First-principles data

Q: What does r2SCAN, quasi-harmonic to first order give for Zr3Se [P42/n]?
A: The αV/3 at 300 K (r2SCAN) is 9.3 ppm/°C, the mean linear CTE (300–1000 K, r2SCAN) is 9.8 ppm/°C, the r2SCAN-calculated mean Grüneisen constant at 300 K is 1.70 and the isochoric temperature derivative of pressure at 300 K from r2SCAN is 3.31 MPa/K.

Q: What does r2SCAN, quasi-harmonic to first order give for the Gd-Ni-In compound GdNiIn₅ [P4/mmm]?
A: The αV/3 at 300 K (r2SCAN) is 16.5 ppm/°C, the mean linear CTE (300–1000 K, r2SCAN) is 17.0 ppm/°C, the r2SCAN-calculated mean Grüneisen constant at 300 K is 1.89 and the isochoric temperature derivative of pressure at 300 K from r2SCAN is 3.42 MPa/K.

Task: estimate the r2SCAN, quasi-harmonic to first order result for Ni3Cu [Pm-3m].
Answer: αV/3 at 300 K (r2SCAN) 12.1 ppm/°C, mean linear CTE (300–1000 K, r2SCAN) 13.1 ppm/°C, r2SCAN-calculated mean Grüneisen constant at 300 K 1.99 and isochoric temperature derivative of pressure at 300 K from r2SCAN 7.25 MPa/K

Task: estimate the r2SCAN, quasi-harmonic to first order result for Ca₈Y₇Bi₈GaSe₃₂ [Cm].
Answer: αV/3 at 300 K (r2SCAN) 12.2 ppm/°C, mean linear CTE (300–1000 K, r2SCAN) 12.6 ppm/°C, r2SCAN-calculated mean Grüneisen constant at 300 K 1.00 and isochoric temperature derivative of pressure at 300 K from r2SCAN 1.38 MPa/K

Q: What does r2SCAN, quasi-harmonic to first order give for hexagonal TaB₂?
A: The αV/3 at 300 K (r2SCAN) is 7.2 ppm/°C, the mean linear CTE (300–1000 K, r2SCAN) is 8.8 ppm/°C, the r2SCAN-calculated mean Grüneisen constant at 300 K is 2.16 and the isochoric temperature derivative of pressure at 300 K from r2SCAN is 6.57 MPa/K.
Experiment gives TaB2 (P6/mmm) a linear thermal expansion coefficient of 7.9 10⁻⁶/K (mean coefficient, dilatometry).

Task: estimate the r2SCAN, quasi-harmonic to first order result for In2TeO6 [P321].
Answer: αV/3 at 300 K (r2SCAN) 4.9 ppm/°C, mean linear CTE (300–1000 K, r2SCAN) 6.3 ppm/°C, r2SCAN-calculated mean Grüneisen constant at 300 K 0.95 and isochoric temperature derivative of pressure at 300 K from r2SCAN 2.38 MPa/K